{"formula": "VSnO4", "sg": "#65", "xc": "AM05", "net spin moment [μ_B/atom]": 0.2}